Calculated properties

O-site N in TiN(111)/o-phase Hf0.5Zr0.5O2/TiN(111), 1.1 Å from the electrode's outer plane at interface 1, at a site bonded to 3 Ti + 1 Zr, 6.3×10¹³ per cm² | DFT-HSE06 (remark: one site in one model; the oxide holds a little charge at the Fermi level; run without spin; only its sign was checked against measurements) | electron barrier shift (positive for an increase in effective work function) -0.01 eV
As substituting for Si at the Σ19 (331)[1-10] symmetric tilt grain boundary in diamond-cubic Si, substituting on the most open Si site, charge +1, one solute atom per 0.97 nm² | DFT-r2SCAN (remark: not checked against measurements; no finite-size charge correction) | segregation energy from substitutional solution in bulk silicon (negative when the solute is bound) 0.05 eV
Ti at the Σ3 STGB (boundary plane (111), tilt axis [1-10]) in bcc Mo, substituting for Mo, 5.82 solute atoms per nm² | r²SCAN + Landauer transport (remark: this method missed its lab check on pure metals' clean boundaries; the solute hardly binds there; the solute's site lies off the boundary plane; the functionals differ widely on the added resistance; may not be converged) | ΔγGB (specific resistance change from the clean GB) 0.122 fΩ m² | specific resistance 0.909 fΩ m² | electron reflection coefficient R (mean) 52.4 % | G/A (Landauer) 0.5766 ×10¹⁵ S/m²
clean W(110), reaction Mo(CO)6 → Mo(CO)5* + CO* (dissociative adsorption), 1.13 nm² cell | r²SCAN+rVV10 (remark: not checked against measurements) | precursor-state adsorption energy before reaction (negative = bound) -5.29 eV | reaction energy ΔE, separated reactants → product -5.99 eV
amorphous form of InGaZnO4, Ga atom (bonded to 4 O; 2.52 Å from the defect) at interstitial H (charge -1; as a hydroxyl; nearest metals Ga at 2.3 Å, Ga at 2.5 Å, Zn at 2.8 Å, In at 2.9 Å and In at 3.0 Å) | HSE06 on r²SCAN geometries (remark: such values missed their lab check; a learned potential made the glass; it may ionize in a larger cell; metals trap two of the electrons, and in HSE06 such forms are almost never as stable as charge +1; includes a lasting rearrangement of the glass) | ⁷¹Ga C_Q 14.5 MHz
monoclinic hafnium oxide, interstitial Fe, charge +2, spin 2, about Ci symmetry, nucleus: Hf with 7 O at 2.04 to 2.24 Å and 1 Fe at 2.54 Å, 2.54 Å from the atom with the most spin, mean of 2 alike | PBEsol on HSE06 geometries (remark: hardly checked against measurements for such a metal; the isotropic part lacks core polarization) | ¹⁷⁷Hf isotropic hyperfine parameter a_iso -3.55 MHz | axial hyperfine constant b of hafnium-177 with A∥ = a + 2b -0.28 MHz
cubic silver (Ag) (No. 225), free-standing 4.03 nm thick (111) film, 17 atomic layers, 300 K, current along [10-1] | PBEsol + non-self-consistent spin-orbit coupling on rescaled r²SCAN geometries (remark: not checked against measurements) | ballistic-limit G/W (chemical potential shift Δμ = -0.2 eV) 45.6 G₀/nm | ballistic-limit G/W (chemical potential shift Δμ = -0.1 eV) 46.3 G₀/nm | ballistic-limit G/W (chemical potential shift Δμ = +0.1 eV) 47.0 G₀/nm | ballistic-limit G/W (chemical potential shift Δμ = +0.2 eV) 47.3 G₀/nm
otherwise clean 2×1-reconstructed Ge(001) with the first atom's dimer partner replaced by one C atom, reaction H* + H* → H2(g) (recombinative desorption) at neighbouring atoms of two dimers in one row (Ge-H and Ge-H), 2.56 nm² cell | rev-vdW-DF2//r²SCAN+rVV10 (remark: not checked against measurements; its electronic state is in doubt) | ΔE_rxn (separated products) 0.46 eV
densified non-crystalline SiO2, one triplet O2 molecule, at one cell's bottleneck, in a ring of 10 Si and 10 O atoms, centred 1.96 Å from the nearest atom of the undisturbed glass, closest contact O to O 2.38 Å | rev-vdW-DF2 on r²SCAN+rVV10 geometries (remark: not checked against measurements; the glass is a bond-switching model; the search can miss sites where the gas takes an electron or reacts) | overall permeation barrier along the optimal minimum-energy path (MEP) through the glass, referenced to the isolated gas species 1.16 eV | energy barrier for diffusion along the easiest path through the glass (highest point minus lowest-energy site) 1.37 eV
Sn on Ga's site with added F near the interface of amorphous Al2O3 on amorphous InGaZnO4, 6.9 Å into the amorphous InGaZnO4 from interface 1 | HISS (remark: one site in one model; includes a wider rearrangement of the stack; not checked against measurements) | energy required to remove the F atom to a free atom, with the Fermi level at the VBM of amorphous InGaZnO4 0.74 eV | energy released on binding a free F atom, with the Fermi level at mid-gap of amorphous InGaZnO4 2.51 eV | energy released on binding a free F atom, with the Fermi level at the conduction-band minimum of amorphous InGaZnO4 4.29 eV
SiHCl3 adsorbed on bare Ni(111), coverage 1.20 per nm², reacted: split into SiCl2 (on Ni), H (on Ni) and Cl (on Ni), 1 Si-H and 1 Si-Cl bonds opened | rev-vdW-DF2 (remark: the same calculation in r2SCAN+rVV10 missed its lab check; other products may be lower) | reactive adsorption energy from the gas (negative if exothermic) -2.50 eV
rutile TiO2, (110) film clamped to the lattice of SnO2, space group Ima2, the ideal rutile cell's axes a ≤ b, single domain at 0 K and fixed strain | DFT (LDA) (remark: the same calculation in r2SCAN+rVV10 missed its lab check; the cell is polar, so this may be a frozen ferroelectric's response; undoped rutile TiO2 comes out much too soft) | smallest principal component of the static permittivity tensor 39.2 | middle eigenvalue of the static dielectric tensor 61.8 | maximum static dielectric eigenvalue ε_max 112
gas-phase reaction SnH3(OSiMe3) → SnH2 + SiMe3(OH) | r²SCAN-D4//PBE0-D3(BJ) (remark: not checked against measurements) | ΔH_rxn at 298 K 119.2 kJ mol⁻¹
gallium nitride (GaN), substitutional Au on the Ga site, net spin 1 μB at charge -1 and 0 μB at charge -2 | DFT-r2SCAN (remark: such values missed their lab check) | PL band width W(0 K) for hole capture by the -2 state 0.33 eV
dissociation H2SO3 ⇌ HSO3⁻ + H⁺ in water, ligand, in any protonation state: sulfite | ωB97M-V/SMD//B3LYP-D4 with no outer waters and a literature proton hydration energy (remark: this method missed its lab check; the method's mean absolute error on like measurements is 3.0 log units) | pK_a at 25 °C -2.6 | standard reaction Gibbs energy at 25 °C -14.8 kJ mol⁻¹
reaction PhEt* → cyclo[C(CH2CH2)CHCHCHCHCH]* + H* on Ru(10-15), PhEt: ethylbenzene | RPBE//rev-vdW-DF2 | reaction barrier measured from the adsorbed reactant 0.43 eV | transition-state energy referenced to the vapor-phase reactant -0.32 eV
reaction AlH(CH3CH(CH3)O)* → Al(CH3CH(CH3)O)* + H* on Al-terminated γ-TiAl(110) | optB88-vdW//rev-vdW-DF2 (remark: this method puts whole depositions too far uphill) | reaction energy E_rxn, non-interacting separate adsorbates 0.04 eV
gas-phase reaction Al(C2H5)Cl2 → AlCl2 + C2H5 | rev-vdW-DF2//PBE0-D3(BJ) (remark: not checked against measurements) | ΔrH(298 K) 303.0 kJ mol⁻¹
O-site Cl dopant in amorphous InGaZnO (In/Ga/Zn = 3/2/1), at an O site originally bonded to Zn at 2.01 Å, In at 2.04 Å, In at 2.10 Å | DFT-r2SCAN (remark: a learned potential made the glass; not checked against measurements; one site in one model) | ΔE_rxn of O vacancy filling (½Cl2 reference, charge 0 → +1, EF = EC, negative when favored) -2.09 eV | ΔE_rxn of O vacancy filling (½Cl2 reference, charge +2 → +1, EF = EC, negative when favored) -1.66 eV
asymmetric 21.8° grain boundary (1 -5 3)/(1 -17 5) (Σ21) in fcc Al | PBEsol + Landauer transport (remark: the same calculation in r2SCAN missed its lab check) | specific resistance 0.287 fΩ m² | average electron reflection coefficient, incident from the (1 -5 3) grain 29.3 % | average electron reflection coefficient, incident from the (1 -17 5) grain 30.9 % | G/A (Landauer) 1.051 ×10¹⁵ S/m²
the gas-phase dissociative electron attachment e⁻ + AsH2(NMe2) → AsH(NMe2)⁻ + H | r²SCAN-D4//ωB97X-D3(BJ) (remark: not checked against measurements) | thermodynamic energy threshold E_thr at 0 K 1.91 eV
perovskite cell of 8 SrTiO3 units with co-substitution of 1 Ti by Al and 1 O by F, lowest arrangement found, stress-free, space group P1, pseudocubic axes a ≤ b ≤ c, single domain at 0 K and fixed strain | r²SCAN+rVV10 with PBEsol's Born charges and ε∞ (remark: this method missed its lab check; the cell is polar, so this may be a frozen ferroelectric's response; its symmetry isn't settled; omits the quantum motion that keeps real SrTiO3 non-polar) | smallest principal component of the static permittivity tensor 138 | middle eigenvalue of the static dielectric tensor 213 | maximum static dielectric eigenvalue ε_max 226
clean Cu(100), ordered monolayer of the amine C8H19N (R-NH2 → RNH2*, R = octyl), 4.51 molecules per nm², 2 per cell | BEEF-vdW on rev-vdW-DF2 geometries (remark: this kind of calculation missed its lab check; such changes were mostly too negative; not every molecule is bonded to the surface) | overlayer-induced change in work function ΔW -1.59 eV
4H-SiC (P63mc), Be on C's site, on the 2a site with 4 Si neighbours at a mean 1.89 Å, with the pure elements as reservoirs | rev-vdW-DF2 with HSE06 band edges (remark: not checked against measurements) | defect formation energy E^f for a mid-gap Fermi level 5.53 eV | equilibrium charge state for a mid-gap Fermi level 0.00 e
fcc Ir (Fm-3m), H migration by the interstitial mechanism, path: the lowest for long-range travel | DFT-r2SCAN (remark: the same calculation in PBEsol missed its lab check) | migration volume (positive if pressure raises the barrier) 1.2 Å^3 | dE_m/dε for in-plane biaxial strain, (111) plane (ε > 0 in tension, min. over orientations) -95 meV/% | maximum ∂Em/∂ε_biax over orientations, (111) plane, tensile strain positive -24 meV/% | strain coefficient of the migration energy under uniaxial tension along [100] -12 meV/%
layered hexagonal phase of GaN with a lutetium cation fraction of 8.33%, constrained to stay flat, stress-free, one quasi-random Ga44Lu4N48 cell | DFT-PBEsol (remark: not checked against measurements) | energy relative to the wurtzite phase 393.8 meV per formula unit
TiCl4 on alpha-Al2O3(0001) bearing 5.1 singly coordinated OH and 5.1 bridging OH per nm², coverage 0.73 per nm², intact | ωB97M-V//r²SCAN+rVV10 (remark: not checked against measurements) | E_ads (negative for stable adsorption) -1.10 eV
pristine RuAl(110), surface Ru atom (bonded to H, 6 Al and 4 Ru, and to B of the adsorbate; 0.1 Å above the adsorbate-free surface's top heavy atom; one of 2 alike) beside intact adsorbed BH3, coverage 1.00 per nm² | r²SCAN ΔSCF on r²SCAN+rVV10 geometries (remark: its lab check passed, but had no case like this; partly dissociated, with a bond stretched by over 18%) | Ru 3d5/2 binding energy shift relative to the substrate peak 0.39 eV | initial-state contribution to the Ru 3d5/2 core-level shift relative to the substrate peak 0.38 eV | final-state term of ΔEB(Ru 3d5/2) relative to the substrate peak 0.01 eV
SiH3(NMe2) adsorbed on β-Si3N4(0001) with 6.0 NH2 and 6.0 NH per nm², coverage 0.67 per nm², intact | RPBE-D3//r²SCAN+rVV10 (remark: not checked against measurements) | E_ads (negative for stable adsorption) -0.42 eV
electron-impact ion-pair formation from gas-phase Au(PH3) giving PH3⁺ + Au⁻ | ωB97M-V//ωB97X-D3(BJ) (remark: not checked against measurements) | thermodynamic energy threshold E_thr at 0 K 8.70 eV
an O vacancy near the interface of Al2O3 on cation-terminated In0.5Ga0.5As(001), 2.0 Å into the amorphous Al2O3 from interface 1, the upper cation-terminated (001) face of In0.5Ga0.5As against Al2O3, total charge +1, reaction: H in the O vacancy → the vacancy + H on a nearby anion | HSE06 + transition-state theory with a kT/h prefactor (remark: one path at one site in one model; the reactants have a lower arrangement; not checked against measurements) | log10 kf (kf in s⁻¹, ZPE-corrected) at 125 °C 5.5 | log10 kf (kf in s⁻¹, ZPE-corrected) at 400 °C 8.7
diffusion of the interstitial H along the Σ5 (310)[001] symmetric tilt grain boundary in CsCl-type NiAl | DFT-PBEsol (remark: not checked against measurements) | defect formation energy at the boundary minus that of the same defect in bulk NiAl -0.75 eV